| Formula | Space group | System | Method | Calculated energy gap [eV] |
|---|---|---|---|---|
| SnGe3Se4S4 | #1 | - | B3PW91 | 2.79 |
| Cu2BaO2 | #141 | - | PBEsol+U | 1.67 |
| Cu9Ag | #123 | (1 1 0) facet, film thickness 5.5 Å | DFT (LDA) | 0.00 |
| FeAl6Ge2 | P-62m | - | HSE12 | 0.00 |
| Bi2Sb4SeTe8 | #8 | nanosheet, 2-layer-thick film | r2SCAN+D3(BJ) | 0.67 |
| PdLa2Ca | #62 | - | DFT-HSE06 | 0.00 |
| Ni3Cu2Ga | Cmmm | (010) surface, 10.9 Å film | DFT-HSE06 | 0.00 |
| TaMoVO6 | #113 | (1 0 1) facet, film thickness 8.3 Å | DFT-HSE06 | 0.90 |
| Ti4Ir4SiGe3 | Pm | - | DFT-HSE06 | 0.00 |
| NaKRbSb | #164 | (10-10) facet, film thickness 9.7 Å | DFT-HSE06 | 0.42 |
| Sr2LaRh | R3m | (11-20) surface, 10.4 Å film | DFT-HSE06 | 0.00 |
| SrHfP2 | R3m | (11-20) surface, 7.6 Å film | HISS | 1.08 |
| AlAuClBr3 | #1 | - | HSE06+D3 | 3.90 |
| MoTaAs2 | #164 | (10-10) facet, film thickness 5.7 Å | HISS+SOC | 0.00 |
| InAg5Au4 | - | thin (100)-oriented layer, ≈7-Å-thick layer, indices in the ordered crystal's lattice basis | DFT-HSE06 | 0.00 |
| Ba4Si2Te5S3 | #1 | - | SCAN | 2.17 |